Computed values

| Crystal | Symmetry | System | Functional | Result | lab value |
|---|---|---|---|---|---|
| monoclinic B₂CO | Pm, monoclinic | - | r²SCAN | D_calc 2.90 g/cm³; atomization energy per atom 6.70 eV per atom | - |
| Ba2Sm2Zn2MnFeO10 | P-4m2 | - | r²SCAN | D_calc 6.86 g/cm³ | - |
| monoclinic Hg₃IrO₆ | C2/c, monoclinic | - | r²SCAN | D_calc 10.28 g/cm³; energy above the convex hull of competing phases 116 meV atom⁻¹; atomization energy per atom 2.99 eV per atom | - |
| Y2Ge3N4 | P21/c | - | r²SCAN | D_calc 5.45 g/cm³; energy above the convex hull of competing phases 92 meV atom⁻¹; atomization energy per atom 5.18 eV per atom; N(E_F) 0.04 per eV per atom | - |
| orthorhombic Y₂SnBi | Cmcm, orthorhombic | - | r²SCAN | D_calc 7.08 g/cm³; energy above the convex hull of competing phases 14 meV atom⁻¹; N(E_F) 0.34 per eV per atom | - |
| YAg2ScO4 | P-31m | - | r²SCAN | D_calc 5.69 g/cm³; energy above the convex hull of competing phases 17 meV atom⁻¹; atomization energy per atom 5.63 eV per atom | - |
| monoclinic Mn₃RuGaSb₅ | P2₁/c, monoclinic | - | r2SCAN+rVV10 | D_calc 7.52 g/cm³; energy above the convex hull of competing phases 87 meV atom⁻¹; atomization energy per atom 3.59 eV per atom; N(E_F) 0.40 per eV per atom | - |
| MgS | I4cm | - | r²SCAN | D_calc 1.84 g/cm³; atomization energy per atom 3.91 eV per atom | MgS (Fm-3m): cohesive energy = 185 kcal/mol, or 4.01 eV per atom (298 K); MgS (cubic, Fm-3m): density = 2.68 g/cm³ (theoretical density) |
| monoclinic Ni₃PtSi₄ | P2₁/m, monoclinic | - | r²SCAN | D_calc 7.89 g/cm³; energy above the convex hull of competing phases 6 meV atom⁻¹; atomization energy per atom 5.32 eV per atom; N(E_F) 0.27 per eV per atom | - |
| tetragonal Fe₄In₄Th₈As₃PO₂₀ | P4mm, tetragonal | - | r²SCAN | D_calc 7.87 g/cm³; energy above the convex hull of competing phases 117 meV atom⁻¹; atomization energy per atom 6.41 eV per atom; N(E_F) 0.11 per eV per atom | - |
| NiCoTe3 | P-31m | - | r2SCAN+rVV10 | D_calc 8.11 g/cm³; atomization energy per atom 3.66 eV per atom; N(E_F) 0.529 per eV per atom | - |
| orthorhombic bismuth vanadate | Cmce, orthorhombic | - | r²SCAN | D_calc 7.62 g/cm³; atomization energy per atom 4.92 eV per atom | BiVO4 (pucherite, Pbcn): density = 6.57 g/cm³ (calculated from X-ray cell) |
| SrIr2O5 | Pbcm | - | r²SCAN | D_calc 9.71 g/cm³; energy above the convex hull of competing phases 43 meV atom⁻¹; atomization energy per atom 5.25 eV per atom; N(E_F) 0.35 per eV per atom | - |
| orthorhombic YCu₅S₄ | Pna2₁, orthorhombic | - | r2SCAN+rVV10 | D_calc 5.34 g/cm³; energy above the convex hull of competing phases 32 meV atom⁻¹; atomization energy per atom 4.48 eV per atom | - |
| orthorhombic Co₄GeSi | Pbam, orthorhombic | - | r²SCAN | D_calc 8.46 g/cm³; energy above the convex hull of competing phases 53 meV atom⁻¹; atomization energy per atom 4.72 eV per atom; N(E_F) 0.52 per eV per atom | - |
| monoclinic Au₂P₁₁ | C2/m, monoclinic | spin polarisation off | r2SCAN+rVV10 | D_calc 4.68 g/cm³; atomization energy per atom 3.64 eV per atom; N(E_F) 0.024 per eV per atom | - |
| monoclinic RuSi₂O₆ | P2₁, monoclinic | - | r²SCAN | D_calc 4.02 g/cm³; energy above the convex hull of competing phases 51 meV atom⁻¹; atomization energy per atom 5.99 eV per atom; N(E_F) 0.08 per eV per atom | - |
| layered perovskite Sr2RuO4 | I4/mmm | - | r²SCAN | D_calc 5.88 g/cm³; energy above the convex hull of competing phases -11 meV atom⁻¹; atomization energy per atom 5.39 eV per atom; N(E_F) 0.22 per eV per atom | density = 5.911 g/cm³ (K2NiF4 type) |
| monoclinic LaRhSiO₅ | C2/c, monoclinic | spin polarisation off | r²SCAN | D_calc 5.91 g/cm³; atomization energy per atom 6.12 eV per atom | - |
| trigonal NiAlAsSe | P3m1, trigonal | - | r2SCAN+rVV10 | D_calc 5.33 g/cm³; energy above the convex hull of competing phases 76 meV atom⁻¹; atomization energy per atom 4.18 eV per atom; N(E_F) 0.25 per eV per atom | - |
| orthorhombic bismuth oxide | Fdd2, orthorhombic | - | r²SCAN | D_calc 6.34 g/cm³; energy above the convex hull of competing phases 197 meV atom⁻¹; atomization energy per atom 3.70 eV per atom | Bi2O3 (P21/c): cohesive energy = 1735.6 kJ/mol, or 3.5977 eV per atom (298 K, enthalpy of atomisation at 298.15 K); Bi2O3 (α (bismite), P21/c): density = 9.371 g/cm³ (298 K, X-ray density) |
| CoPd2Te2 | Ibam | - | r²SCAN | D_calc 9.54 g/cm³; energy above the convex hull of competing phases 72 meV atom⁻¹; atomization energy per atom 3.72 eV per atom; N(E_F) 0.39 per eV per atom | - |
| triclinic SrW₅Ge₃ | P1̄, triclinic | - | r²SCAN | D_calc 11.62 g/cm³; energy above the convex hull of competing phases 106 meV atom⁻¹; atomization energy per atom 6.00 eV per atom; N(E_F) 0.35 per eV per atom | - |
| triclinic GaP₃N₆ | P1̄, triclinic | - | r2SCAN+rVV10 | D_calc 3.83 g/cm³; energy above the convex hull of competing phases -60 meV atom⁻¹; atomization energy per atom 4.82 eV per atom | - |